ordered Na0.75Li0.25Br0.5Cl0.5 (space group Cmm2) was studied in PBE, where its static εr equals 4.2.
Within r2SCAN, Pb_In (site 1 of 2) in ordered In0.5Al0.5As0.25Sb0.75 (space group R3m) (1 out of 8) is found to have an electronic DOS in a window of about ±0.4 eV centered on the Fermi energy of 0.106 states/eV per atom.
Within HSE06, AsO8SbTa2 (space group Pnn2) (remark: doubtful: it includes the strain energy of another functional's geometry) is found to have a mixing energy relative to AsTaO4 and SbTaO4 in the Pnna structure of -3.612 meV atom⁻¹.
Al2CoNi(001) surface (space group P2_1) (18.3 Å thick film) was studied in vdW-DF2, where its electronic DOS in a window of about ±0.2 eV centered on the Fermi energy equals 0.693 states/eV per atom.
niobium phosphide(110) surface (space group I4_1md) (8.2 Å thick film) was studied in revTPSS (remark: doubtful: it includes the strain energy of another functional's geometry), where its E_surf equals 2.43 J/m^2.
Within r²SCAN+SOC, a neutral S-on-W antisite (site 1 of 2) in a sheet of NbW2S6 (27-atom cell) is found to have a vacuum work function of 5.89 eV.
Vac_V^{0} (site 2 of 2) in InO8V2Y (space group I-4) (24-atom supercell) was studied in PBEsol+U, where its total magnetic moment per cell equals 5 μB and its largest local magnetic moment (spin contribution) equals 0.958 μB.
A nanosheet of ordered Zr0.5Ti0.5Se0.5S2.5 (space group Pm) (number of layers: 2) was studied in HSE06 (remark: doubtful: the run may have ended in a false, metastable or unconverged electronic or spin state), where its calculated energy gap equals 1.01 eV.
Within PBEsol, Se_N (site 3 of 6) in ordered Ga0.5Al0.5N (space group P3m1) (1 out of 24) (remark: doubtful) is found to have a substitution energy E_sub of 4.82 eV.
As3Ga2In (space group Cm) was studied in PBEsol, where its Voigt–Reuss–Hill shear modulus equals 35.26 GPa and its VRH-averaged elastic modulus E equals 88.64 GPa.
Within PBE+D3(BJ), a nanosheet of NbS4W (space group Pmmn) (number of layers: 2) is found to have an average distance from each atom to its closest neighbor of 2.419 angstrom, a distance between the outermost atomic planes of 9.143 angstrom and a mean interlayer d-spacing of 5.987 angstrom.
Al2GaIn2N6Sc (space group Cm) was studied in PW91, where its conduction-band effective mass equals 0.21 m_0.
In_Al (next to 12 Al) in Al3Cu (space group P4/mmm) (1 out of 24) was studied in PBEsol, where its electronic DOS in a window of about ±0.4 eV centered on the Fermi energy equals 0.346 states/eV per atom.
Within LDA, Mg_i^{0} in Mg3S2Se (space group I-4m2) (relative to the pure elements, supercell of 30 atoms) (remark: doubtful: it includes the strain energy of another functional's geometry) is found to have a defect formation energy of 3.00 eV.
V_Si^{0} in Ge2Si (space group C2/m) (36-atom supercell under +0.5% (001) biaxial strain ({311} of the parent cubic lattice)) was studied in PBE, where its calculated energy gap between occupied and unoccupied states equals 0.000 eV.
O_N (site 2 of 4) in alpha-silicon nitride (1 out of 16) was studied in SCAN, where its total magnetic moment per cell equals 0.945 μB and its largest local magnetic moment (spin contribution) equals 0.089 μB.
In_Al in wurtzite aluminum nitride (space group P6_3mc) (1 out of 18) was studied in revPBE (remark: doubtful: it includes the strain energy of another functional's geometry), where its substitution energy E_sub equals 3.42 eV.
FeNi3(100) surface (space group I4/mmm) (7.0 Å thick film) was studied in PBEsol, where its E_surf equals 2.73 J/m^2.
Within PBE, a (100)-oriented film of Ge2MoSi2Ta (thickness: approx. 8 Å, indexing: ordered cell, substitution: Pd for outermost Ge) is found to have a vacuum work function of 4.46 eV.
As measured, LiTaO3 (R3c) has a band gap of 4.7 eV. Within LDA, ilmenite-type lithium tantalate (space group R-3) is found to have a calculated energy gap of 4.40 eV.
WC-type molybdenum phosphide(11-20) surface (9.7 Å thick film) was studied in PET-OMAD-S (machine-learned potential), where its E_surf equals 2.53 J/m^2.
ordered CdS0.5Se0.5 (space group P3m1) was studied in r2SCAN, where its lattice parameter a equals 4.252 angstrom and its c lattice constant equals 6.936 angstrom.
Within HSE06, a (11-20)-oriented film of molybdenum mononitride (~9 Å thick) is found to have a calculated energy gap of 0.00 eV.
A neutral C interstitial in 15R-SiC (space group R3m) (40-atom cell, Si-rich) was studied in LDA (remark: doubtful: it includes the strain energy of another functional's geometry), where its defect formation energy equals 6.72 eV.
The (110) surface of zinc-blende AlP (space group F-43m) (7.7 Å film) was studied in PBE, where its electron affinity (EA) equals 4.35 eV.
GePdPtSi(010) surface (space group Pmc2_1) (18.5 Å thick film) was studied in MACE-MPA-0 (machine-learned potential), where its E_surf equals 1.53 J/m^2.
Within HSE06@PBE, CdI2-type MgI2 (space group P-3m1) is found to have a calculated direct band gap of 4.717 eV.
The (111) surface of AuSn2 (space group Fm-3m) (7.7 Å film) was studied in revPBE (remark: doubtful: it includes the strain energy of another functional's geometry), where its E_surf equals 0.18 J/m^2.
Measurements on undoped BN (hexagonal, P63/mmc) find a band gap of 6.0 eV (direct). Al_B in w-boron nitride (1 out of 24) was studied in WC, where its calculated largest spacing between adjacent energy levels near the Fermi level equals 4.995 eV and its calculated energy gap between occupied and unoccupied states equals 4.995 eV.
N2TaW(11-20) surface (space group P-6m2) (7.2 Å thick film) was studied in PBEsol, where its vacuum work function equals 4.58 eV.
In4AlP3As2 (space group Cm) was studied in r²SCANh+D4, where its calculated largest spacing between adjacent energy levels near the Fermi level equals 1.371 eV and its calculated energy gap between occupied and unoccupied states equals 1.371 eV.
The (10-10) face of sudburyite (palladium antimonide) (10.7 Å thick film) was studied in MACE-MPA-0 (machine-learned potential), where its E_surf equals 0.57 J/m^2.